## As2 Cs2 Ga2 O1 (space group No. 12), shear strain of +2.25% between the [100] and [010] directions
SevenNet-l3i5 (machine-learned potential) results
strain energy: 0.561 meV/atom
shear stress: 0.286 GPa

## Cu2 Mg1 Y1 (space group No. 194)
AM05 results
mean density of states in a window of roughly ±0.2 eV centred on EF: 0.760 states/eV per atom

## ordered CdSiP0.5Sb1.5 (space group No. 5)
WC results
ΔEf: 0.04 eV atom⁻¹

## ordered In0.2Al0.8Sb0.2As0.8 (space group No. 160), +1% biaxial strain parallel to (11-20)
HSE06 results
relative change in the (11-20) interplanar spacing: -0.579 %

## AlB2-type ZrB2 (space group P6/mmm)
rev-vdW-DF2 results
mean density of states in a window of roughly ±0.4 eV centred on EF: 0.104 states/eV per atom

## AgIn2AsS2 (space group I-4m2)
PBEsol results
compression modulus: 60 GPa

## Al1 Ga2 Ge1 (space group No. 123)
r2SCAN results
mean density of states in a window of roughly ±0.2 eV centred on EF: 0.355 states/eV per atom
Drude plasma energy ħω_p averaged over directions: 11.50 eV
intraband plasma frequency ωp (E ∥ ab): 11.14 eV
intraband plasma frequency ωp (E ∥ c): 12.19 eV
orientation-averaged ρλ product: 6.003 10⁻¹⁶ Ω m²
ρ0λ within the basal plane: 6.346 10⁻¹⁶ Ω m²

## At1 O2 Sb1 (space group No. 63), +2% biaxial strain parallel to (001)
optB88-vdW results
remark: doubtful: it relaxed to a cell whose proportions differ from the given one's by over 8%
V/N: 24.5 Å3/atom

## Pd2 Sb2 Y1 Zr1 (space group No. 164)
r2SCAN results
mean density of states in a window of roughly ±0.2 eV centred on EF: 0.531 states/eV per atom

## La2 P2 Pt1 Rh1 (space group No. 187)
r2SCAN results
ΔEf: -1.48 eV atom⁻¹

## Ge2 Ir2 La1 Mg1 (space group No. 164)
BLYP results
mean density of states in a window of roughly ±0.2 eV centred on EF: 0.540 states/eV per atom

## B2 Mo2 V1 (space group No. 127)
PET-OMAD-S (machine-learned potential) results
remark: without LO-TO splitting
ω_max(Γ): 672 cm^-1

## cubic ScF3
r²SCAN+D3(BJ)-ATM results
highest zone-center phonon frequency of the computed cell: 656.6 cm^-1

## La1 Lu3 S4 Se1 Te1 (space group No. 1)
PET-OMAD-S (machine-learned potential) results
GH: 18.45 GPa
VRH Young's modulus: 48.20 GPa
highest zone-center phonon frequency of the computed cell: 307.2 cm^-1
alloy formation enthalpy from the C2/m parent compounds Lu4S4TeSe and La4S4TeSe: 6.387 meV/atom
Poisson's ratio (Hill): 0.307
polycrystalline P-wave velocity: 3.350 km s⁻¹

## Ca3 Cl3 S1 Se2 Tl3 (space group No. 8)
rVV10 results
theoretical energy band gap: 2.34 eV

## Ag1 Cs2 Cu1 Mg2 Se4 (space group No. 12)
PBEsol results
ΔEf: -0.93 eV atom⁻¹

## CoNi3Mn2 (space group P2/m)
vdW-DF results
remark: not the ground state
mean density of states in a window of roughly ±0.2 eV centred on EF: 1.211 states/eV per atom
degree of spin polarisation around EF: 22.69 %
maximum site-projected spin moment: 2.466 μ_B

## TiRu5Si4 (space group P4/mmm)
PBEsol+SOC results
mean density of states in a window of roughly ±0.2 eV centred on EF: 0.286 states/eV per atom

## Ga4Al2P5Sb (space group P3m1)
B3PW91 results
theoretical energy band gap: 0.92 eV

## Cd3 Hg1 Te6 Zn2 (space group No. 156), at 1 GPa
HSE06 results
theoretical direct band gap: 1.141 eV

## ordered Ga2Te2.5S0.5 (space group No. 8)
WC results
remark: doubtful: it includes the strain energy of another functional's geometry
ΔEf: -0.32 eV atom⁻¹

## Ag1 Ba2 N1 (space group No. 160)
SCAN results
V/N: 28.7 Å3/atom

## Ba2Sr2Ag (space group P4/mmm)
PBEsol results
ΔEf: -0.07 eV atom⁻¹

## Au7 Co1 (space group No. 225)
HSE06 results
remark: not the ground state; without LO-TO splitting
ω_max(Γ): 155 cm^-1